CrRuCl6 [#148] by r²SCAN+U => density 3.25 g/cm³, signed distance to the hull of all other phases (positive above) 0 meV/atom, total density of states (TDOS) at E_F 0.16 per eV per atom
CaBiO2Cl [#11] by r²SCAN+rVV10 => density 5.42 g/cm³, cohesive energy per atom 4.62 eV/atom
Ca2AlSbO6 [P21/c] by r²SCAN => density 4.90 g/cm³, signed distance to the hull of all other phases (positive above) -12 meV/atom, cohesive energy per atom 5.53 eV/atom
Rb2CrTiCl6 [C2] by r²SCAN+U+rVV10 => density 3.08 g/cm³, signed distance to the hull of all other phases (positive above) 5 meV/atom
NaH4BO4 [Pba2] by r²SCAN+rVV10 => density 2.13 g/cm³, signed distance to the hull of all other phases (positive above) 19 meV/atom, cohesive energy per atom 4.45 eV/atom [measured: NaH4BO4 (triclinic, P-1): density = 1.905 g/cm³ (298 K)]
Cu2NiO3 [#5] by r²SCAN => density 6.74 g/cm³, signed distance to the hull of all other phases (positive above) 50 meV/atom, cohesive energy per atom 4.35 eV/atom
Li2Sr2Nb3O10 [#139] by r²SCAN => density 5.03 g/cm³, signed distance to the hull of all other phases (positive above) 10 meV/atom, cohesive energy per atom 6.19 eV/atom, total density of states (TDOS) at E_F 0.18 per eV per atom
AgCuCl2 [P2/m] by r²SCAN+rVV10 => density 4.83 g/cm³, signed distance to the hull of all other phases (positive above) 58 meV/atom, cohesive energy per atom 3.08 eV/atom
LaNdGeS [I-4m2] by r²SCAN+rVV10 => density 5.97 g/cm³, total density of states (TDOS) at E_F 0.207 per eV per atom
Sc2ZrSi2 [Pmc21], no spin by r²SCAN => density 4.14 g/cm³, cohesive energy per atom 5.43 eV/atom, total density of states (TDOS) at E_F 0.86 per eV per atom
WMnFeB2 [Imm2] by r²SCAN => density 10.74 g/cm³, signed distance to the hull of all other phases (positive above) 73 meV/atom, cohesive energy per atom 5.96 eV/atom, total density of states (TDOS) at E_F 0.19 per eV per atom
Bi2Th3O6Se3 [#164] by r²SCAN => density 8.50 g/cm³, cohesive energy per atom 6.07 eV/atom